According to r2SCAN+rVV10, Re2S2SeTe (P3m1) has a frequency of the lowest Γ-point optical mode (negative values denote imaginary frequencies) of 18.90 1/cm.
At the r2SCAN level, nickel palladium sulfide (Ni2PdS4) (Cmmm) (at 12 GPa) shows a calculated electronic band gap of 0.00 eV.
At the PBEsol level, Heusler GdPd2In (+2% (001) biaxial strain) (remark: without LO-TO splitting) shows a highest phonon wavenumber at q = 0 (without LO–TO splitting) of 147 1/cm.
At the r2SCAN+rVV10 level, CsCl-type RhIn (Pm-3m) (-3% (001) biaxial strain) shows a calculated electronic band gap of 0.00 eV.
At the rVV10 level, In3AlAsSb3 (Amm2) shows a formation energy from the elements of -0.13 eV atom⁻¹.
At the r2SCAN level, YCd5 (F-43m) shows a volume per atom of 23.2 Å^3/atom.
At the PBEsol level, strontium hafnium zirconium oxide (Sr2HfZr2O8) (C2/m) shows an electron effective mass of 1.33 m0.
According to PBEsol, CaTiV2O8 (I-4m2) (on the lattice of CaZrV2O8) (remark: without LO-TO splitting) has a highest phonon wavenumber at q = 0 (without LO–TO splitting) of 873 1/cm.
At the TASK level, Sn2GeSi (P-4m2) (-1.5% biaxial strain in the (001) plane) shows a calculated minimum direct energy gap of 0.741 eV.
In experiments on unstrained Nb2O5 (orthorhombic, Pbam), the band gap is 3.5 eV. According to r2SCAN, R-Nb2O5 (applied [010]–[001] shear of +5.4%) has a calculated minimum direct energy gap of 3.328 eV.
According to r2SCAN+SOC, the La-Ru-Zn compound LaRu2Zn3 (P6/mmm) has a near-Fermi-level density of states (DOS, window half-width ≈ 0.2 eV) of 0.747 states/eV per atom.
At the PBEsol level, SbAs3N4O4 (P1) shows an aggregate compressional wave velocity VP of 3.919 km s⁻¹, a shear sound speed (polycrystalline) of 2.263 km s⁻¹ and a Debye temperature from elastic constants of 295.8 K.
At the PET-MAD-S 1.6 (machine-learned potential) level, TlPN2 (Fd-3m) (remark: without LO-TO splitting) shows a highest phonon wavenumber at q = 0 (without LO–TO splitting) of 1265 1/cm.
At the PBEsol level, Mg3Hf2ZrPd6 (Immm) shows a compression modulus of 140 GPa.
According to MS-B86bl, cesium lead gallium chloride (CsPbGaCl6) (P312) has a calculated minimum direct energy gap of 3.822 eV.
At the HSE06 level, CaCuTeF (P4/nmm) shows a calculated minimum direct energy gap of 2.661 eV.